Computed values

a substitutional nitrogen impurity (N_O) in low-density (4.75 g cm⁻³) amorphous InGaZnO$_4$ (first shell of the O site before the defect is introduced: Zn at 2.06 Å, In at 2.07 and 2.09 Å) was studied in HISS (remark: a learned potential made the glass; not checked against measurements, and a related check on crystals missed; a single hole may be bound too weakly; one site in one model), where its E$_{CBM}$ - E(+/0) equals 1.60 eV, its E$_{CBM}$ - E(0/-) equals 0.83 eV, its E(+/0) - E$_{VBM}$ equals 1.44 eV and its E(0/-) - E$_{VBM}$ equals 2.21 eV.
Within rev-vdW-DF2//r2SCAN+rVV10, MoCl5 adsorbed on a full inhibitor layer of pinacolborane (bound by HBpin + H* → BC6H12O2* + H2; 2.8 per nm²) on amorphous SiO$_2$ with 4.1 OH/nm² (1.45 nm² supercell) (remark: not checked against measurements; one patch of a glass that a learned potential made; the reference layer relaxed to a lower form; the slab has a lower form) is found to have a non-dissociative adsorption energy (negative if bound) of -0.59 eV.